According to r²SCAN, ZrVSn (space group P4/nmm) (same cell size and shape as ZrTiSn) has an average nearest-neighbor distance ⟨d_NN⟩ of 2.850 Å and an average distance from the V site to its 8 nearest neighbors of 2.819 Å. At the r²SCAN level, 8H-silicon carbide (+1% equibiaxial strain in (0001), other strain components zero) shows an average nearest-neighbor distance ⟨d_NN⟩ of 1.893 Å, a minimum first-shell coordination distance d_min of Si of 1.891 Å and a largest Si–ligand distance in the first coordination shell of 1.902 Å. According to r²SCAN, Sc2CuSi2 (space group P4/mbm) (same cell size and shape as Sc2AgSi2) has an average nearest-neighbor distance ⟨d_NN⟩ of 2.583 Å and an average distance from the Cu site to its 4 nearest neighbors of 2.623 Å. According to r2SCAN+rVV10, boron nitride (BN) (space group Fmm2) (under +3.6% shear between [001] and [010]) has an average nearest-neighbor distance ⟨d_NN⟩ of 1.443 Å, a minimum first-shell coordination distance d_min of B of 1.443 Å and a largest B–ligand distance in the first coordination shell of 1.444 Å. At the r²SCAN level, In2Pd3Zn (space group P4/mmm) (on the lattice of Mg2Pd3Zn) shows an average nearest-neighbor distance ⟨d_NN⟩ of 2.676 Å and an average distance from the In site to its 14 nearest neighbors of 2.924 Å. According to r2SCAN+D3(BJ), InGa3Te2S2 (space group P3m1) (+3.38% shear strain between [1-100] and [11-20]) has an average nearest-neighbor distance ⟨d_NN⟩ of 2.502 Å, a minimum first-shell coordination distance d_min of In of 2.607 Å and a largest In–ligand distance in the first coordination shell of 2.761 Å. According to r²SCAN, TiCoGe (space group P-62m) (uniaxial strain ∥ [11-20]: -3.6%, transverse dimensions constant) has an average nearest-neighbor distance ⟨d_NN⟩ of 2.412 Å, a minimum first-shell coordination distance d_min of Co of 2.325 Å and a largest Co–ligand distance in the first coordination shell of 2.962 Å. According to HSE06+D3, CdI2-type silicon disulfide (+3% equibiaxial strain in (0001), other strain components zero) has an average nearest-neighbor distance ⟨d_NN⟩ of 2.322 Å, a minimum first-shell coordination distance d_min of S of 2.322 Å and a largest S–ligand distance in the first coordination shell of 2.322 Å. At the r²SCAN level, CaLa2Te3 (space group P-3m1) (under +1.8% shear between [0001] and [1-100]) shows an average nearest-neighbor distance ⟨d_NN⟩ of 3.162 Å, a minimum first-shell coordination distance d_min of La of 3.170 Å and a largest La–ligand distance in the first coordination shell of 3.332 Å. According to r²SCAN, NaK3ZrSe4 (space group P-43m) (on the lattice of NaAg3ZrSe4) has an average nearest-neighbor distance ⟨d_NN⟩ of 2.669 Å and an average distance from the K site to its 4 nearest neighbors of 2.697 Å. At the r²SCAN level, Zr2VC3 (space group P-3m1) (same cell size and shape as Ta2VC3) shows an average nearest-neighbor distance ⟨d_NN⟩ of 2.163 Å and an average distance from the Zr site to its 6 nearest neighbors of 2.235 Å. According to GGA-PBEsol, ordered Sc0.25Ga0.5Al0.25N (space group I-4) (same cell size and shape as ScIn2AlN4) has an average nearest-neighbor distance ⟨d_NN⟩ of 2.038 Å and an average distance from the Ga site to its 4 nearest neighbors of 2.068 Å.